(0001) MoSe2 surface (No. 194) by r2SCAN+rVV10 → semilocal electron affinity 4.23 eV, semilocal ionisation energy 4.99 eV